Calculated properties

Sm on BeTe(110)
functional: r2SCAN with HSE06 band edges
remark: this method failed a lab check: a barrier's change between two contacts on one III–V crystal; this method failed a lab check: a barrier's change between two nitrides or other such compounds on Si or Ge; 4f levels left out
φBn: 1.23 eV
φBp: 1.18 eV